Simulation summary

trigonal ordered HfSSe0.5Te0.5 (P3m1), in the Ti2S2SeTe lattice | LDA | density of states within about 0.2 eV of the Fermi level: 0.299 states/eV per atom
orthorhombic ordered ZnS0.2Te0.8 (Imm2) | r²SCAN | lattice constant a: 4.227 Å | lattice constant b: 21.16 Å | lattice constant c: 5.941 Å | density: 5.433 g/cm³ | mean distance to the nearest neighbour: 2.526 Å
rhombohedral Sr2RuGa (R3m), under 3 GPa | HSE06 | density of states within about 0.2 eV of the Fermi level: 0.692 states/eV per atom | mean Fermi velocity: 4.270 10⁵ m/s
tetragonal AgCd2InS4 (I-42m), under biaxial strain of -4.5% in the (001) plane | r2SCAN+D3(BJ)-ATM | lowest optical phonon at the zone centre (negative if imaginary): 34.71 cm⁻¹
monoclinic Sn5CdSe6 (C2/m) | SCAN+rVV10 | calculated smallest direct gap: 0.296 eV
monoclinic ordered PbZnS1.5Te0.5 (Pm), in the Pb2Cd2S3Te lattice | MACE-MPA-0 (machine-learned potential) (remark: without LO-TO splitting) | highest zone-center phonon frequency: 246 cm-1
Hg4CdSe2Te3 (Imm2) | SOGGA | bulk modulus: 47 GPa
B2 W0.5Mo0.5 | GAM | volume: 15.8 Å³/atom